Calculated properties

r²SCAN gives Be on Al's site next to C on N's site in wurtzite AlN (P63mc) (charge +4, C1 symmetry, local vibrational mode: the 3rd highest of 3) (remark: less sure, as it changed much in a smaller cell) a mode kinetic energy fraction on the defect Be of 0.46, a modal KE fraction (N neighbour, 1.60 Å from defect Be) of 0.17, a modal KE fraction (N neighbour, 1.43 Å from defect C) of 0.10, a mode kinetic energy fraction on the defect C of 0.07, a modal KE fraction (N neighbour, 1.65 Å from defect Be) of 0.06 and a polar angle θ of the displacement relative to c (defect Be) of 24 degrees.

r2SCAN+rVV10 gives the band of the antisymmetric La-O stretch of OH bonded to three La (mixed with the bend of OH bonded to three La; 4 modes per cell) on hexagonal La$_{2}$O$_{3}$(0001) hydroxylated to 10.0 OH groups per nm² (supercell cross-section 1.2 nm²) (remark: one of several forms of this termination; less sure, as it couples to atoms that were held) a relative contribution of the named vibration to the band of 51 %.

r2SCAN + T-matrix and Boltzmann transport gives Cu on C's site in 3C-SiC (F-43m) (charge +2, 1 unpaired electron, no free-carrier scattering, 1e20 defects/cm³, 300 K, relaxation-time approximation) (remark: this method missed its lab check on dopants that give free carriers; the defect's scattering is probably a little low; leaves out scattering by the defect's spin or reorientation; may not be converged in the phonon mesh; rough, as its electronic state depends on the k-points) an upper cutoff frequency for 50% of the cumulative phonon thermal conductivity of 1.9 THz and a phonon MFP at 50% thermal conductivity accumulation of 1200 nm.

r2SCAN+rVV10 gives the reaction O-Si(OMe)3* + H2O → O-Si(OH)(OMe)2* + MeOH (co-reactant's ligand exchange; following O-H* + Si(OMe)4 → O-Si(OMe)3* + MeOH; the grafted Si is bonded to one O of the surface) on amorphous SiO2 with 4.1 OH per nm² (1.45 nm² cell) (remark: one patch of a glass that a learned potential made) a ZPE contribution to the surface reaction barrier E$_{a}$, referenced to the adsorbed reactant of -0.07 eV, a ΔZPE of the transition state relative to the separated reactants of 0.03 eV, a ZPE shift of the initial-state adsorption energy (before reaction) of 0.10 eV and a ZPE correction to the reaction energy, separated reactants → separated products of 0.05 eV.

ωB97X-D3(BJ) gives the reactant complex of the gas-phase protolysis RuCl4 + N2H4 → Ru(NH2NH)Cl3 + HCl (singlet) (remark: a ground state's spin is unsure) an entropy with respect to the infinitely separated reactants (298 K, 1 bar) of -164.4 J/(mol K).

G0W0@ωB97X-D3(BJ)//ωB97X-D3(BJ) predicts that gaseous Ir(acac)(C4H6) (name: (acetylacetonato)(butadiene)iridium) (remark: not checked against measurements) has a binding energy of occupied level 13 counted down from the HOMO, degenerate levels counted once of 14.0 eV, a binding energy of occupied level 14 counted down from the HOMO, degenerate levels counted once of 14.3 eV, a binding energy of occupied level 15 counted down from the HOMO, degenerate levels counted once of 14.6 eV, a binding energy of occupied level 16 counted down from the HOMO, degenerate levels counted once of 15.1 eV, a binding energy of occupied level 17 counted down from the HOMO, degenerate levels counted once of 16.2 eV and a binding energy of occupied level 18 counted down from the HOMO, degenerate levels counted once of 16.6 eV.

r²SCAN predicts that an excess Ag atom in a SiC:H dielectric with 42% H (q = +1, mean over supercells) (remark: the glass is a bond-switching model) has a total magnetic moment at the transition state of migration of 0.0 Bohr magnetons, a first-neighbor distance of Ag at the saddle point for migration of 2.05 Å and a distortion energy of the amorphous matrix at the saddle point for migration of 0.30 eV.

PBEsol on HSE06 geometries gives a substitutional Cr impurity at the Si site ($\mathrm{Cr_{Si}}$) in sinoite (disilicon dinitride oxide) (charge +1, spin 1/2, about C1 symmetry, nucleus: Si with 1 O at 1.61 Å and 3 N at 1.71 to 1.75 Å, 3.12 Å from the atom with the most spin) an integrated spin magnetization in the atom's Voronoi volume of 0.009 electrons.